Computed values

DD-RSH-CAM predicts that an Al_Zn center in spinel Al2S4Zn (remark: further charges may be stable) has a transition level above valence band (+1/-1) of 3.76 eV and a transition level below conduction band (+1/-1) of 0.10 eV.